DFT results

- gaseous S(NHMe), name: (methylamido)sulfur: ωB97M-V//ωB97X-D3(BJ) (remark: not checked against measurements) adiabatic electron affinity EA_ad 1.08 eV
- pristine NiAl(110), ordered monolayer of C6H6O (R-OH → RO* + ½ H2, R = phenyl), 3.46 molecules per nm², 2 per cell: r2SCAN+rVV10 on rev-vdW-DF2 geometries (remark: not checked against measurements) reaction energy per molecule relative to the uncoated surface and gas-phase molecules (negative = favorable) -1.05 eV, surface work function prior to functionalisation 4.86 eV
- bare Mo(110) slab, O atom (bonded to C and Si) of intact adsorbed (3-aminopropyl)triethoxysilane, coverage 0.65 per nm²: r2SCAN+rVV10 internuclear distance of the oxygen-carbon bond 1.42 Å, internuclear distance of the oxygen-silicon bond 1.66 Å, height h above the top non-H atom of the adsorbate-free slab 4.4 Å
- 4H-carborundum (P6_3mc, no. 186), complex formed by a H interstitial and As at the Si position (H_i–As_Si), on the quasi-cubic site of Si, net spin 0 μB at charge +2 and 1 μB at charge +1, in a metastable form at charge +2: DD-r2SCAN (remark: one charge is never the lowest (negative U); the pair isn't bound at some charges; such values missed their lab check) ΔE_rel at q = +2, initial geometry q = +1 1.40 eV
- indium zinc oxide (amorphous, 1 In per 1 Zn), O atom (bonded to 3 In and 1 Zn; 2.47 Å from the defect) at an O vacancy (charge +2; the missing O was bonded to 4 In; nearest metals In at 2.3 Å, In at 2.5 Å, In at 2.7 Å, In at 2.8 Å and Zn at 3.1 Å): LAK on r2SCAN geometries (remark: such values missed their lab check; a learned potential made the glass; includes a lasting rearrangement of the glass) C_Q(¹⁷O) 2.45 MHz
- GaAs (gallium(III) arsenide), complex formed by an As monovacancy and Zn at the Ga position (VAs–ZnGa), charge +1, spin 1/2, about Cs symmetry, nucleus: As with 4 Ga at 2.45 to 2.47 Å, 2.45 Å from the atom with the most spin: HSE06 (remark: this charge is never the stable one; the isotropic part lacks core polarization; in a test radical the isotropic part was over 25% off the all-electron value) arsenic-75 hyperfine tensor eigenvalue with the smallest absolute value 24.1 MHz, principal HFCC A(⁷⁵As), intermediate in magnitude 27.8 MHz, principal HFCC A(⁷⁵As), greatest in magnitude 70.4 MHz
- bare Pt(111), ordered monolayer of the carboxylic acid C7H6O2 (R-COOH → RCOO* + ½ H2, R = phenyl), 4.28 molecules per nm², 2 per cell: BEEF-vdW on rev-vdW-DF2 geometries (remark: not checked against measurements) reaction energy per molecule relative to the uncoated surface and gas-phase molecules (negative = favorable) -0.15 eV, surface work function prior to functionalisation 5.92 eV
- θ-aluminium oxide (C2/m, no. 12), oxygen–aluminum divacancy (VO–VAl), charge -2, spin 1/2, on the Al site with 4 O at a mean 1.77 Å and the O site with 3 Al at a mean 1.83 Å, about Cs symmetry, nucleus: Al with 6 O at 1.81 to 2.08 Å, part of the defect, 7.56 Å from the atom with the most spin: r2SCAN on HSE06 geometries (remark: the isotropic part lacks core polarization) ²⁷Al isotropic hyperfine coupling constant 0.44 MHz, ²⁷Al dipolar hyperfine coupling b (A∥ = a_iso + 2b) 0.05 MHz